At the HSE06 level, a Si dangling bond (backed by two N and one O) near the interface of Si4O5N2 on Si(001) (1.9 Å into the amorphous Si4O5N2 from interface 1, total charge 0, reaction: Si• + H2O → Si-OH + H) (remark: one path at one site in one model; an end point may not be fully relaxed; more than one step, with one saddle converged; not checked against measurements) shows a transition-state energy relative to the isolated neutral dangling bond and gas-phase H₂O of 0.44 eV.
At the r2SCAN+rVV10 level, a Si-centred dangling bond with O₂Si back-bonds near the interface of SiO₂ on Si(001), model #2 (0.9 Å into the amorphous SiO2 from interface 1, total charge 0, reaction: Si• + H2O → Si-OH + H) (remark: one path at one site in one model; the bonds that change differ from those named; not checked against measurements) shows a transition-state energy relative to the isolated neutral dangling bond and gas-phase H₂O of 0.04 eV and a ΔEFS vs. DB⁰ + H₂O(g) of -0.49 eV.
At the LC-ωPBE level, a threefold-coordinated C atom (Si_3≡C•) near the interface of SiO₂ on polar 4H-SiC faces (0.8 Å into the 4H-SiC from interface 2, the C face, (000-1), of 4H-SiC against SiO2, total charge 0, reaction: C• + H2O → C-OH + H) (remark: one path at one site in one model; the released atom ends up bonded, not free; an end point may not be fully relaxed; not checked against measurements) shows a transition-state energy relative to the isolated neutral dangling bond and gas-phase H₂O of 3.24 eV and a ΔEFS vs. DB⁰ + H₂O(g) of 2.11 eV.
According to RPBE, a threefold-coordinated Ge atom with one dangling bond and three Ge neighbours, near the interface between SiO₂ and Ge(001) (0.7 Å into the Ge from interface 1, total charge 0, reaction: Ge• + H2O → Ge-OH + H) (remark: one path at one site in one model; a route with other bond changes is lower; the released atom ends up bonded, not free; an end point may not be fully relaxed; more than one step, with one saddle converged; not checked against measurements) has a transition-state energy relative to the isolated neutral dangling bond and gas-phase H₂O of 2.29 eV.
According to r2SCAN, a Ga dangling bond (backed by three N) near the interface of Si3N4 on the polar faces of Al0.25Ga0.75N (0.6 Å into the Al0.25Ga0.75N from interface 1, the metal face, (0001), of Al0.25Ga0.75N against Si3N4, total charge 0, reaction: Ga• + H2O → Ga-OH + H) (remark: one path at one site in one model; the bonds that change differ from those named; a higher saddle may be missing; not checked against measurements) has a transition-state energy relative to the isolated neutral dangling bond and gas-phase H₂O of 0.58 eV.
According to r2SCAN, a Si dangling bond (backed by two O and one Si) near the interface of SiO2 on Si0.75Ge0.25(110) strained to Si (1.4 Å into the amorphous SiO2 from interface 1, total charge 0, reaction: Si• + H2O → Si-OH + H) (remark: one path at one site in one model; the released atom ends up bonded, not free; an end point may not be fully relaxed; more than one step, with one saddle converged; not checked against measurements) has a transition-state energy relative to the isolated neutral dangling bond and gas-phase H₂O of 0.10 eV.
According to HSE06, a C3≡Si• dangling bond near the Al₂O₃/4H-SiC(0001) interface (0.8 Å into the 4H-SiC from interface 1, the Si face, (0001), of 4H-SiC against Al2O3, total charge 0, reaction: Si• + H2O → Si-OH + H) (remark: one path at one site in one model; an end point may not be fully relaxed; more than one step, with one saddle converged; not checked against measurements) has a transition-state energy relative to the isolated neutral dangling bond and gas-phase H₂O of 0.35 eV.
According to LC-ωPBE, a Si dangling bond (backed by three Si, a centre of the Pb family) near the interface of Si₂N₂O on Si(001) (0.8 Å into the Si from interface 1, total charge 0, reaction: Si• + H2O → Si-OH + H) (remark: one path at one site in one model; the bonds that change differ from those named; the released atom ends up bonded, not free; not checked against measurements) has a transition-state energy relative to the isolated neutral dangling bond and gas-phase H₂O of 1.20 eV.
At the HSE06 level, an As dangling bond (backed by one As, one Ga and one In) near the interface of Al2O3 on As-terminated In0.5Ga0.5As(001) (1.4 Å into the In0.5Ga0.5As from interface 2, the lower As-terminated (001) face of In0.5Ga0.5As against Al2O3, total charge 0, reaction: among the atoms of As• + H2O, a step that breaks O-H and forms As-H) (remark: one path at one site in one model; a more direct path may be much lower; not checked against measurements) shows a transition-state energy relative to the isolated neutral dangling bond and gas-phase H₂O of -0.47 eV.
At the HSE06 level, Si dangling bond back-bonded to one Ge, one O and one Si near the interface of HfO₂/SiO₂ on Si₀.₅Ge₀.₅(001) pseudomorphically strained to Si (0.7 Å into the Si0.5Ge0.5 from interface 1, the upper (001) face of Si0.5Ge0.5 against SiO2, total charge 0, reaction: Si• + H2O → Si-OH + H) (remark: one path at one site in one model; the released atom ends up bonded, not free; not checked against measurements) shows a transition-state energy relative to the isolated neutral dangling bond and gas-phase H₂O of 0.56 eV.
According to HISS, an In dangling bond (backed by two P and one O) near the interface of Al2O3 on In-terminated InP(001) (0.4 Å into the InP from interface 2, the lower cation-terminated (001) face of InP against Al2O3, total charge 0, reaction: In• + H2O → In-OH + H) (remark: one path at one site in one model; the released atom ends up bonded, not free; not checked against measurements) has a transition-state energy relative to the isolated neutral dangling bond and gas-phase H₂O of 1.07 eV.
At the r2SCAN level, a Ga dangling bond back-bonded to three N atoms near the interface of Si₃N₄ on the polar faces of GaN (0.6 Å into the GaN from interface 1, the Ga face, (0001), of GaN against Si3N4, total charge 0, reaction: Ga• + H2O → Ga-OH + H) (remark: one path at one site in one model; the bonds that change differ from those named; the released atom ends up bonded, not free; not checked against measurements) shows a transition-state energy relative to the isolated neutral dangling bond and gas-phase H₂O of 0.63 eV.